Simulation summary

The recoil ejection of Al from the surface of uncovered AlN(10-10) substrate (kick 50° from the outward normal at a random open azimuth to the Al atom, which has 3 Al-N bonds to the surface and lies 0.21 Å below the highest atom, 0.93 nm² cell at 0 K, one trajectory after a recoil of 22.91 eV) was studied in r2SCAN molecular dynamics, where its normal kinetic energy of the Al atom at 58.77 fs equals 1.63 eV, its normal kinetic energy of the Al atom at 75.92 fs equals 0.99 eV and its normal kinetic energy of the Al atom at 96.04 fs equals 0.77 eV.